DFT results

A neutral tin-site vacancy (V_Sn) in trigonal Ba₃PbSn₂O₉ (P-3m1) (simulation box of 30 atoms) was studied in DFT (PBEsol), where its electronic density of states near the Fermi level (within about 0.4 eV) equals 0.763 states/eV per atom.
Within DFT (PBEsol), arsenic incorporated on the germanium sublattice (As_Ge) (site 2 of 6) in trigonal PbSi₅Ge₆ (P3m1) (on 1 of 18 sublattice sites) is found to have an electronic density of states near the Fermi level (within about 0.4 eV) of 0.212 states/eV per atom.
tetragonal Ni₂B (I4/mcm) was studied in DFT-LDA, where its electronic density of states near the Fermi level (within about 0.4 eV) equals 0.645 states/eV per atom.
Within WC, vanadium incorporated on the tantalum sublattice in monoclinic ZrTiTa₂Si₈ (C2) (on 1 of 6 sublattice sites) is found to have an electronic density of states near the Fermi level (within about 0.4 eV) of 0.435 states/eV per atom.
Fe substituting for Co (next to 5 Si and 3 V) in VCo2Si3 (R3m) (1 in 8) was studied in v2-sregTM, where its electronic density of states near the Fermi level (within about 0.4 eV) equals 0.566 states/eV per atom.
Fluorine incorporated on the nitrogen sublattice (F_N) (site 4 of 4) in trigonal Mo₇RuN₈ (P3m1) (on 1 of 16 sublattice sites) was studied in DFT (r2SCAN), where its electronic density of states near the Fermi level (within about 0.4 eV) equals 0.385 states/eV per atom.
Within WC, monoclinic HfZr₃Ti₄N₄ (Pm) is found to have an electronic density of states near the Fermi level (within about 0.4 eV) of 0.542 states/eV per atom.
Within hybrid DFT (HSE06), gold incorporated on the germanium sublattice (Au_Ge) in tetragonal PdNiGe (P4/nmm) (on 1 of 8 sublattice sites) is found to have an electronic density of states near the Fermi level (within about 0.4 eV) of 0.238 states/eV per atom.
Within hybrid DFT (HSE06), gold incorporated on the silver sublattice (Au_Ag) in tetragonal Mg₂La₃Ag (P4/mmm) (on 1 of 4 sublattice sites) is found to have an electronic density of states near the Fermi level (within about 0.4 eV) of 0.818 states/eV per atom.
Within hybrid DFT (HSE06), nitrogen incorporated on the oxygen sublattice (N_O) in cubic K₂NbRuO₆ (Fm-3m) (on 1 of 24 sublattice sites) (remark: doubtful: the cells may differ in a second way, such as a distortion that only some of them made, so their differences needn't come from the stated change) is found to have an electronic density of states near the Fermi level (within about 0.4 eV) of 0.158 states/eV per atom.
Within DFT (r2SCAN), ZrNiCuAl (F-43m) is found to have an electronic density of states near the Fermi level (within about 0.4 eV) of 0.444 states/eV per atom.
Platinum incorporated on the iron sublattice (Pt_Fe) in cubic MnZnFe₄O₈ (F-43m) (on 1 of 8 sublattice sites) was studied in r2SCAN+rVV10 (remark: doubtful: the average over energy may be far from the value at the Fermi level itself, and can even change the other way), where its electronic density of states near the Fermi level (within about 0.4 eV) equals 0.268 states/eV per atom and its spin polarisation in the vicinity of the Fermi level equals -75.41 %.
cubic RuO₂ (Pa-3) was studied in DFT (PBEsol), where its electronic density of states near the Fermi level (within about 0.4 eV) equals 0.533 states/eV per atom.
Within r2SCAN+SOC, platinum incorporated on the gold sublattice (Pt_Au) (next to 3 Mg and 6 Sc) in hexagonal MgScAu (P-62m) (on 1 of 9 sublattice sites) is found to have an electronic density of states near the Fermi level (within about 0.4 eV) of 0.740 states/eV per atom.
A neutral barium-site vacancy (V_Ba) in rhombohedral Ba₂Mg₁₇ (R-3m) (simulation box of 38 atoms) was studied in r2SCAN+SOC, where its electronic density of states near the Fermi level (within about 0.4 eV) equals 0.483 states/eV per atom.
Within MS0, palladium incorporated on the platinum sublattice (Pd_Pt) in cubic LaPt₄Ag (F-43m) (on 1 of 16 sublattice sites) is found to have an electronic density of states near the Fermi level (within about 0.4 eV) of 0.588 states/eV per atom.
Within hybrid DFT (HSE06), a neutral niobium-site vacancy (V_Nb) (site 1 of 3) in trigonal Nb₁₀Ge₇ (P-31m) (simulation box of 34 atoms) is found to have an electronic density of states near the Fermi level (within about 0.4 eV) of 0.393 states/eV per atom.
Within r2SCAN+rVV10, monoclinic ZrSc₇Pt₄Zn₂ (C2/m) (near configuration) is found to have an electronic density of states near the Fermi level (within about 0.4 eV) of 0.648 states/eV per atom.
Scandium incorporated on the yttrium sublattice (Sc_Y) in hexagonal Y₂IrAl₃ (P6₃/mmc) (on 1 of 12 sublattice sites) was studied in DFT (PBEsol), where its electronic density of states near the Fermi level (within about 0.4 eV) equals 0.603 states/eV per atom.
Pb substituting for Hg in TaHg3 (Pm-3m) (16.7% Pb) was studied in DFT-LDA, where its electronic density of states near the Fermi level (within about 0.4 eV) equals 0.556 states/eV per atom.
Within DFT (r2SCAN), a neutral nitrogen-site vacancy (V_N) (next to 3 Hf and 3 Ti) in triclinic Ti₅Hf₂C₂N₅ (P-1) (simulation box of 28 atoms) is found to have an electronic density of states near the Fermi level (within about 0.4 eV) of 0.336 states/eV per atom.
Within HSE12s, zinc incorporated on the aluminum sublattice (Zn_Al) (site 1 of 3) in hexagonal WAl₅ (P6₃22) (on 1 of 40 sublattice sites) is found to have an electronic density of states near the Fermi level (within about 0.4 eV) of 0.143 states/eV per atom.
Within HISS, orthorhombic ordered MnAl₁.₅Ga₁.₅ (C222) is found to have an electronic density of states near the Fermi level (within about 0.4 eV) of 0.331 states/eV per atom, a spin polarisation in the vicinity of the Fermi level of -11.43 % and a maximum local spin moment of 4.245 Bohr magnetons.
Within DFT-LDA, tetragonal Rb₂MoCl₄Br₂ (I4/mmm) is found to have an electronic density of states near the Fermi level (within about 0.4 eV) of 0.428 states/eV per atom, a spin polarisation in the vicinity of the Fermi level of 98.60 % and a maximum local spin moment of 1.812 Bohr magnetons.
Within HSEsol, a neutral calcium antisite on the aluminum site (Ca_Al) (site 2 of 4) in trigonal ordered Ba₀.₂₅Ca₀.₇₅Al₂ (P3m1) (simulation box of 36 atoms) is found to have an electronic density of states near the Fermi level (within about 0.4 eV) of 0.406 states/eV per atom.
tetragonal YScZn₆ (P4/mmm) was studied in DFT (r2SCAN), where its electronic density of states near the Fermi level (within about 0.4 eV) equals 0.282 states/eV per atom.
A neutral niobium-site vacancy (V_Nb) in A15 Nb₃Au (simulation box of 32 atoms) was studied in DFT (r2SCAN) (remark: doubtful: the average over energy may be far from the value at the Fermi level itself, and can even change the other way), where its electronic density of states near the Fermi level (within about 0.4 eV) equals 1.025 states/eV per atom.
Within DFT (PBEsol), monoclinic Mg₈Al₁₅Ge (C2) is found to have an electronic density of states near the Fermi level (within about 0.4 eV) of 0.429 states/eV per atom.
Within DFT (PBEsol), Sr3Au2Sn3Pb (Cm) is found to have an electronic density of states near the Fermi level (within about 0.4 eV) of 0.412 states/eV per atom, a VRH shear modulus G of 22.08 GPa, a Hill Young's modulus EH of 57.25 GPa, a maximum zone-centre vibrational frequency of the computational cell of 160.0 1/cm, a mixing energy relative to Sr₃Au₂Sn₄ and Sr₃Au₂Pb₄ in the C2/m structure of 5.326 meV per atom and a Poisson's ratio νH in the Hill approximation of 0.296.
Iridium incorporated on the hafnium sublattice (Ir_Hf) in tetragonal Co₂HfSi₂ (I4/mmm) (x_Ir = 20%) was studied in DFT (PBEsol), where its electronic density of states near the Fermi level (within about 0.4 eV) equals 0.570 states/eV per atom.
Within HSEsol, Ti₂AlC MAX phase is found to have an electronic density of states near the Fermi level (within about 0.4 eV) of 0.251 states/eV per atom.
tetragonal CaNiN (P4₂/mmc) was studied in HSE12, where its electronic density of states near the Fermi level (within about 0.4 eV) equals 0.329 states/eV per atom.